Computed values

At the r²SCAN+D3(BJ) level, hafnium pentatelluride [Cm, No. 8] shows an E$_{f}$ of -0.46 eV/atom. According to optB88-vdW, Ag$_{2}$MgSiS$_{4}$ [I$\bar{4}$2m, No. 121] has an E$_{f}$ of -0.83 eV/atom. According to HSE06, Al5GaP2As4 [C2] has an E$_{f}$ of -0.25 eV/atom. At the MACE-MPA-0 (machine-learned potential) level, ZnNiPt$_{2}$ [I4/mmm, No. 139] shows an E$_{f}$ of -0.31 eV/atom. According to SevenNet-l3i5 (machine-learned potential), InNaK$_{2}$I$_{4}$ [P2/m, No. 10] has an E$_{f}$ of -1.27 eV/atom. According to BEEF-vdW, BaGa2Si2 [Cmcm] (remark: doubtful: it includes the strain energy of another functional's geometry) has an E$_{f}$ of -0.31 eV/atom. According to r2SCAN, AgCuBa$_{2}$As$_{2}$ [Amm2, No. 38] has an E$_{f}$ of -0.85 eV/atom. According to SOGGA, Al$_{16}$Ni$_{2}$Ta$_{4}$NbTi [Fmm2, No. 42] (remark: doubtful: it includes the strain energy of another functional's geometry) has an E$_{f}$ of -0.23 eV/atom. At the RPA@r²SCAN level, GaBeSiN$_{3}$ [Cc, No. 9] shows an E$_{f}$ of -1.07 eV/atom. At the HSE06 level, MoTa$_{7}$ [I4/mmm, No. 139] (remark: doubtful: it includes the strain energy of another functional's geometry) shows an E$_{f}$ of -0.04 eV/atom. At the r2SCAN level, Nb$_{3}$Si$_{2}$ [P4/mbm, No. 127] shows an E$_{f}$ of -0.71 eV/atom. At the HSE06 level, BSi$_{2}$P [I$\bar{4}$2d, No. 122] shows an E$_{f}$ of -0.20 eV/atom. According to PET-OMat-S (machine-learned potential), Co$_{4}$TaZr [F$\bar{4}$3m, No. 216] has an E$_{f}$ of -0.25 eV/atom. According to r2SCAN, Al$_{2}$GaRu$_{3}$ [Cmmm, No. 65] has an E$_{f}$ of -0.59 eV/atom. At the PBEsol level, BiSbV$_{2}$O$_{8}$ [Pnc2, No. 30] shows an E$_{f}$ of -1.93 eV/atom. At the HSE06 level, Sn$_{2}$CaTe$_{3}$ [P$\bar{3}$m1, No. 164] shows an E$_{f}$ of -0.76 eV/atom. According to PBEsol, TiC$_{2}$O$_{6}$ [P2$_{1}$/c, No. 14] has an E$_{f}$ of -1.93 eV/atom. At the r2SCAN level, Co3Ni [Pmmn] shows an E$_{f}$ of -0.04 eV/atom. According to HSE06, ZrYN$_{2}$ [R$\bar{3}$m, No. 166] (remark: doubtful: it includes the strain energy of another functional's geometry) has an E$_{f}$ of -1.87 eV/atom. At the PBEsol level, AgAlTe2 [I-42d] shows an E$_{f}$ of -0.30 eV/atom. According to r2SCAN, NbW2Mo [F-43m] has an E$_{f}$ of -0.09 eV/atom. According to PET-OMat-S (machine-learned potential), Pb4SnS4Se [Cm] has an E$_{f}$ of -0.52 eV/atom. According to PET-MAD-S 1.6 (machine-learned potential), Zr8Au [I4/mmm] (remark: doubtful: it relaxed to a cell whose proportions differ from the given one's by over 8%) has an E$_{f}$ of -0.10 eV/atom. At the LDA level, Fe$_{5}$Si$_{3}$ [Im$\bar{3}$m, No. 229] shows an E$_{f}$ of -0.56 eV/atom. In experiments on Fe5Si3 (P63/mcm), the formation enthalpy is -244.8 kJ/mol. At the PBEsol level, ordered Ta$_{0.25}$Nb$_{0.75}$Ru$_{3}$ [Im$\bar{3}$m, No. 229] shows an E$_{f}$ of -0.14 eV/atom. At the rev-vdW-DF2 level, LaScSe$_{3}$ [P2$_{1}$/m, No. 11] (remark: doubtful: it includes the strain energy of another functional's geometry) shows an E$_{f}$ of -1.84 eV/atom. According to WC, Ga$_{3}$AlBa$_{2}$O$_{8}$ [P3, No. 143] (remark: doubtful: it includes the strain energy of another functional's geometry) has an E$_{f}$ of -2.35 eV/atom. According to r2SCAN, In3Ga2As2Sb3 [C2] has an E$_{f}$ of -0.30 eV/atom. At the r2SCAN level, InAl$_{5}$P$_{2}$As$_{3}$Sb [Pmm2, No. 25] shows an E$_{f}$ of -0.53 eV/atom. At the LDA level, Hg$_{3}$STe$_{2}$ [Imm2, No. 44] (remark: doubtful: it includes the strain energy of another functional's geometry) shows an E$_{f}$ of -0.15 eV/atom. At the SCAN+rVV10 level, ordered PbS$_{0.8}$Se$_{0.2}$ [I4/m, No. 87] (remark: doubtful: it includes the strain energy of another functional's geometry) shows an E$_{f}$ of -0.61 eV/atom. According to LDA, Y3Co2 [P-3m1] (remark: doubtful: it includes the strain energy of another functional's geometry) has an E$_{f}$ of -0.13 eV/atom.